1. wurtzite-type Al0.67Sc0.33N(0001) capacitor with Ti-terminated TiN(111) electrodes at zero bias, 8 cation planes thick, ordered alloy with zigzag chains of the rarer cation, rock-salt TiN strained to fit the film, single domain, with Al in place of the metal of the electrode's first plane at its top interface, polarized toward the top interface, planes counted from the interface that the polarization points away from: r2SCAN+rVV10 (remark: not checked against measurements; the electrode is strained by up to 5.6%) out-of-plane polar cation-anion offset in cation plane 1 0.63 Å, out-of-plane polar cation-anion offset in cation plane 2 0.52 Å, out-of-plane polar cation-anion offset in cation plane 3 0.53 Å, out-of-plane polar cation-anion offset in cation plane 4 0.54 Å, out-of-plane polar cation-anion offset in cation plane 5 0.54 Å, out-of-plane polar cation-anion offset in cation plane 6 0.53 Å